Crystal & Functional & Remark & Activation barrier with respect to the separately adsorbed reactants [eV] \\
\hline
CH₃C(C)C(CH)CH₂ + O → CH₃C(C)C(C)CH₂ + OH reaction with all species adsorbed on Ru(101̄5) & r2SCAN+rVV10//rev-vdW-DF2 & the same calculation in rev-vdW-DF2 missed its lab check & 1.50 \\
MoO₂Br₂ + Al → MoO₂Br + AlBr reaction with all species adsorbed on Mo(111) & rev-vdW-DF2 & this method missed its lab check & 0.78 \\
the reaction Ir(CO)3* + AlH3Cl* → IrH(CO)3* + AlH2Cl* on Ir(111) & rev-vdW-DF2 & this method missed its lab check; a bond is so stretched that an adsorbate may be little more than its pieces; an earlier saddle may be higher & 0.36 \\
CH₂C(O)O + O → CHC(O)O + OH reaction with all species adsorbed on Rh(211) & r2SCAN+rVV10//rev-vdW-DF2 & the same calculation in rev-vdW-DF2 missed its lab check; the slab's lower magnetic state isn't used & 1.41 \\
reaction NH₃* + Br* → NH₂* + HBr* on the Al/Sc-terminated Al₃Sc(111) surface & rev-vdW-DF2 & this method missed its lab check & 1.59 \\
the reaction CH3CH(CH3)NC(CH3)(O)NCH(CH3)CH3* + O* → CH3CH(CH3)NC(CH3)(O)NC(CH3)CH3* + OH* on Co(0001) & rev-vdW-DF2 & this method missed its lab check & 1.35 \\
the reaction Ta(N(CH3)2)3(NH)* + H* → Ta(N(CH3)2)2(NH)* + HN(CH3)2* on N-terminated ε-TaN(10-11) & RPBE//rev-vdW-DF2 & the saddle is only one stage's, and another may be higher; a much lower path may exist; DFT didn't follow the whole path & 2.02 \\